ScNbO4 [P-4m2] / PBEsol / unit-cell parameter a 3.481 Å / cell parameter along the c axis 5.155 Å / crystallographic density Dx 5.368 g/cm³ / mean nearest-neighbour distance 2.004 Å / minimum first-shell distance around Nb 1.967 Å / distance from Nb to its farthest first-shell neighbor 1.967 Å
Hf2ZrSe4Te2 [C2/m], +2.4% biaxial strain in the (100) plane / PBEsol (remark: doubtful) / average DOS within approximately ±0.2 eV of the Fermi level 0.155 states/eV per atom